Calculated properties

* anion-substituted WZ Al$_{0.75}$Sc$_{0.25}$N ([As] = 2.08% of anions), stress-free, one quasi-random Al36Sc12N47As cell, lowest unconstrained path found for polarization reversal in 48 formula units: LDA (remark: not checked against measurements) polarization reversal barrier 67.5 meV per formula unit